Computed values

bare Co(0001), reaction Me* + H* → CH4 (ligand's removal by adsorbed hydrogen; following CH4 → Me* + H*), 0.84 nm² cell by r2SCAN+rVV10 -> net charge of the reacting C atom from Bader analysis of the transition state -0.30 e, net charge of the reacting H atom from Bader analysis of the transition state -0.09 e
4H-SiC(000-1), with one H on each top C atom, etch step (*Si)3CH + O(g) → (*Si)3C• + OH(g) (O• taking H), 0.98 nm² cell by r2SCAN+rVV10 (remark: on the hexagonally stacked one of this polytype's two terraces) -> Bader charge of the reacting C atom in the activated complex -2.26 e, Bader charge of the reacting H atom in the activated complex 0.18 e, Bader charge of the reacting O atom in the activated complex -0.32 e